First-principles data

| crystal | symmetry | functional | average copper spin moment with its induced spin polarisation included [Bohr magnetons] |
|---|---|---|---|
| KCu2H3S2O10 | C2/m | r2SCAN+U | 1 |